Simulation summary

Task: estimate the HSE06 fit to orders result for Fe2O3 (Imma) (transition: Curie).
Answer: mean-field Curie temperature by the fit to orders in HSE06 1080 K, Curie-Weiss temperature by the fit to orders in HSE06 -1107 K, magnon bandwidth by the fit to orders in HSE06 151 meV and spin-wave stiffness by the fit to orders in HSE06 810 meV Å²
Experiment gives Fe2O3 (α, R-3c) a Curie-Weiss temperature of -2940 K (from susceptibility well above the Néel temperature).

Q: What does HSE06 fit to orders give for MnF3 (P2_12_12_1) (transition: Curie)?
A: The mean-field Curie temperature by the fit to orders in HSE06 is 24 K, the Curie-Weiss temperature by the fit to orders in HSE06 is 24 K, the magnon bandwidth by the fit to orders in HSE06 is 6 meV and the spin-wave stiffness by the fit to orders in HSE06 is 4 meV Å².
As measured, MnF3 (C2/c) has a Curie-Weiss temperature of 8 K (Curie-Weiss fit 90 to 290 K, magnetic susceptibility).

Task: estimate the HSE06 fit to orders result for MnFe2O4 (Imma) (transition: Curie).
Answer: mean-field Curie temperature by the fit to orders in HSE06 1017 K, Curie-Weiss temperature by the fit to orders in HSE06 -1264 K, magnon bandwidth by the fit to orders in HSE06 163 meV and spin-wave stiffness by the fit to orders in HSE06 601 meV Å²
In the lab, MnFe2O4 (spinel, Fd-3m) shows a Curie-Weiss temperature of 580 K (polycrystal, magnetic susceptibility).

Q: What does HSE06 fit to orders give for CaZn3Fe8O16 (C2) (transition: Curie)?
A: The mean-field Curie temperature by the fit to orders in HSE06 is 506 K, the Curie-Weiss temperature by the fit to orders in HSE06 is -255 K, the magnon bandwidth by the fit to orders in HSE06 is 120 meV and the spin-wave stiffness by the fit to orders in HSE06 is 58 meV Å².

Task: estimate the HSE06 fit to orders result for CrV3O8 (P-1) (transition: Curie).
Answer: mean-field Curie temperature by the fit to orders in HSE06 111 K, Curie-Weiss temperature by the fit to orders in HSE06 72 K, magnon bandwidth by the fit to orders in HSE06 91 meV and spin-wave stiffness by the fit to orders in HSE06 44 meV Å²

Q: What does HSE06 fit to orders give for ordered Cr2Se0.5S2.5 (C2) (transition: Curie)?
A: The mean-field Curie temperature by the fit to orders in HSE06 is 345 K, the Curie-Weiss temperature by the fit to orders in HSE06 is 344 K, the magnon bandwidth by the fit to orders in HSE06 is 98 meV and the spin-wave stiffness by the fit to orders in HSE06 is 160 meV Å².

Q: What does HSE06 fit to orders give for LaBiFe2O6 (R3) (transition: Curie)?
A: The mean-field Curie temperature by the fit to orders in HSE06 is 796 K, the Curie-Weiss temperature by the fit to orders in HSE06 is -888 K and the magnon bandwidth by the fit to orders in HSE06 is 82 meV.

Task: estimate the HSE06 fit to orders result for Fe11O16 (Pm) (transition: Curie).
Answer: mean-field Curie temperature by the fit to orders in HSE06 759 K, Curie-Weiss temperature by the fit to orders in HSE06 -685 K, magnon bandwidth by the fit to orders in HSE06 134 meV and spin-wave stiffness by the fit to orders in HSE06 269 meV Å²

Q: What does HSE06 fit to orders give for MnFeBO4 (Pnma) (transition: Curie)?
A: The mean-field Curie temperature by the fit to orders in HSE06 is 283 K, the Curie-Weiss temperature by the fit to orders in HSE06 is -398 K and the magnon bandwidth by the fit to orders in HSE06 is 31 meV.